DFT results

formula  case  theory  remark  result
a-SiO2 (4.1 OH/nm²)  reaction [C2H3O2]* + Mo(CO)6 → [C2H3O2]Mo(CO)5* + CO at a full inhibitor layer of acetic acid (bound by AcOH + OH* → C2H3O2* + H2O; 3.4 per nm²), 1.45 nm² cell  ωB97M-V//r2SCAN+rVV10  not checked against measurements; one patch of a glass that a learned potential made; the slab has a lower form  energy of the adsorbed products relative to the separated reactants 0.08 eV; ΔEr for non-interacting reactants going to non-interacting products 0.29 eV
the reaction CH3CC* → CH2CC* + H* on Ru(10-11)  -  r2SCAN+rVV10//rev-vdW-DF2  not checked against measurements  reaction energy for separately adsorbed reactants and products -0.19 eV
scission of surface-bound Hf(NH3)Cl2 into surface-bound HfCl2 and NH3 on the Hf/N termination of HfN(100)  -  optB88-vdW//rev-vdW-DF2  this method puts whole depositions too far uphill; the program warned about an electronic state  reaction energy for separately adsorbed reactants and products -0.03 eV
reaction Al(EtCp)I* → AlI* + (EtCp)* on Al/Ni-terminated NiAl(110)  -  RPBE//rev-vdW-DF2  this method puts whole depositions too far uphill  reaction energy for separately adsorbed reactants and products 0.41 eV
Si(100)-(2×1) surface with every surface dimer terminated by one H per atom  etch step F2(g) → F (on a further Si and a further Si) + F (on the site's own Si), with the surface's Si-Si and Si-Ge parted (the first reaction of F2 near the Si-Ge back bond of (*Ge)2(*GeH)SiH; Ge in place of three of the site's Si neighbours), 1.18 nm² cell  HSE06-D3(BJ)//r2SCAN+rVV10  not checked against measurements  reaction energy from the separated reactants to the product -5.55 eV
a-HfO2 (6.7 OH/nm²)  reaction [C2H5S]* + HfCp(NMe2)3 → NMe2* + [C2H5S]Hf(C5H5)(NMe2)2 (HfCp(NMe2)3 = (cyclopentadienyl)tris(dimethylamido)hafnium) at a full inhibitor layer of ethanethiol (bound by EtSH + OH* → C2H5S* + H2O; 3.3 per nm²), 1.19 nm² cell  HSE06-D3(BJ)//r2SCAN+rVV10  not checked against measurements; one patch of a glass that a learned potential made; the separated products may be too high  ΔEr for non-interacting reactants going to non-interacting products 0.07 eV
the reaction AlH2(N(CH3)3)* → AlH(N(CH3)3)* + H* on Al-terminated Al3Ti(110)  -  RPBE//rev-vdW-DF2  this method puts whole depositions too far uphill  reaction energy for separately adsorbed reactants and products 0.23 eV
the reaction cyclo[C(CH2CH3)(SiI)CHCHCHCH]* → cyclo[C(CH2CH3)(Si)CHCHCHCH]* + I* on Ni-terminated δ-Ni2Si(100) (axes b < a < c)  -  rev-vdW-DF2  not checked against measurements  reaction energy for separately adsorbed reactants and products -1.01 eV
BHCl2* dissociation to BHCl* + Cl* at the (111) surface of rhodium  -  r2SCAN+rVV10//rev-vdW-DF2  not checked against measurements; the slab's lower magnetic state isn't used  reaction energy for separately adsorbed reactants and products -0.24 eV
splitting of CCCHCO* into co-products CHCO* and C2* on the (110) face of molybdenum  -  r2SCAN+rVV10//rev-vdW-DF2  not checked against measurements  reaction energy for separately adsorbed reactants and products -0.71 eV
the reaction SiH4* → SiH3* + H* on Si-terminated C54-TiSi2(111) precovered with 3.7 N(CH3)2 per nm²  1.36 nm² cell  rev-vdW-DF2  not checked against measurements; an adsorbed state may be short-lived; it may split as it lands  reaction energy for separately adsorbed reactants and products -0.33 eV
CHCHCHCHCH* + O* → CHCHCHCHC* + OH* step on the (0001) surface of Co  -  optB88-vdW//rev-vdW-DF2  not checked against measurements  reaction energy for separately adsorbed reactants and products 0.08 eV
the reaction CH2NCH2* → CH2NCH* + H* on Ir(111)  -  optB88-vdW//rev-vdW-DF2  not checked against measurements  reaction energy for separately adsorbed reactants and products -0.24 eV
clean Cu(111) surface  reaction RuO4 → RuO4* (between the inhibitors) at a full inhibitor layer of trichloro(propyl)silane (bound by Si(nPr)Cl3 → SiC3H7Cl2* + Cl*; 2.0 per nm²), 1.48 nm² cell  optB88-vdW//r2SCAN+rVV10  not checked against measurements; the inhibitors move aside, over an unknown barrier  energy of the adsorbed products relative to the separated reactants -3.25 eV
β-Si3N4(0001) with surface group densities of 6.0 nm⁻² (OH) and 6.0 nm⁻² (NH)  reaction O-H* + MoCl5 → O-MoCl4* + HCl, 1.50 nm² cell  r2SCAN+rVV10  not checked against measurements; the slab has a lower form  ΔEr for non-interacting reactants going to non-interacting products -0.41 eV
CH2CH* dissociation to C2H2* + H* on the TiN(100) surface exposing both N and Ti  -  optB88-vdW//rev-vdW-DF2  not checked against measurements  reaction energy for separately adsorbed reactants and products 1.41 eV
Ge(110), with one H on each top Ge atom  etch step (*Ge)(*GeH)GeF2 + F2(g) → (*Ge)GeF3 + *GeHF (F2 breaking the Ge-Ge chain bond; once the site has reacted with 1 HF), 1.36 nm² cell  r2SCAN+rVV10  not checked against measurements  reaction energy from separated reactants to product -5.92 eV; relative energy of the product at the best site found (separated reactants as zero) -6.23 eV
the reaction WCl* + H* → W* + HCl* on Si-terminated tetragonal WSi2(112)  -  RPBE//rev-vdW-DF2  this method puts whole depositions too far uphill  reaction energy for separately adsorbed reactants and products 2.82 eV
a-SiCN:H (39 at.% H, Si36N22C28H54)  reaction Si-H + HBr → Si-Br + H2 of one molecule with one Si-H bond, at one 1.5 Å bond picked for a low transition state, with the attacked Si bonded to 1 H, 2 N and 1 C, and the leaving H to 1 Si  rev-vdW-DF2 on r2SCAN+rVV10 geometries  the same calculation in r2SCAN+rVV10 missed its lab check on reaction energies; the glass is a bond-switching model  reaction energy (relative to the gas-phase molecule and pristine glass, by-product in the gas phase, negative if exothermic) -1.03 eV
organosilicate glass (SiCOH) with one methyl group to three Si (modelled as Si30C10O55H30)  reaction Si-O + NH3 → Si-NH2 + H-O of one molecule with one Si-O bond, at one 1.61 Å bond picked as typical, with the attacked Si bonded to 4 O, and the leaving O to 2 Si at an angle of 132° to the bond  r2SCAN+rVV10  this method missed its lab check on reaction energies; the glass is a bond-switching model  reaction energy ΔE referenced to the isolated molecule and the bare glass, negative if favorable 0.91 eV
surface step CH2C(CH)CH(ads) → CH2CCH(ads) + CH(ads) on CsCl-structured RuSi(110) with mixed Ru/Si termination  -  r2SCAN+rVV10//rev-vdW-DF2  not checked against measurements  reaction energy for separately adsorbed reactants and products 0.33 eV
elementary step MoO2Cl2* → MoOCl2* + O* on Si-terminated MoSi2(112) (tetragonal phase) at an initial O* coverage of 12.1 nm⁻²  1.24 nm² cell  RPBE//rev-vdW-DF2  this method puts whole depositions too far uphill; the surface itself rearranges; an adsorbed state may be short-lived; it may split as it lands; the layer rearranges into a higher form than its reference, and a lower one may exist; the layer has a lower arrangement that the search missed; may include a further rebuilding of the surface  reaction energy for separately adsorbed reactants and products 1.93 eV
the reaction SiH4* + Cl* → SiH3* + HCl* on Si-terminated MnP-type RhSi(011) (axes b < a < c)  -  optB88-vdW//rev-vdW-DF2  not checked against measurements  reaction energy for separately adsorbed reactants and products 0.40 eV
conversion of Ta(CH3CH(CH2)CH3)F4 to Ta(CH3C(CH2)CH3)F4 + H (all species adsorbed) on the Al termination of Al3Ta(110)  -  r2SCAN+rVV10//rev-vdW-DF2  this method puts whole depositions too far uphill  reaction energy for separately adsorbed reactants and products 0.54 eV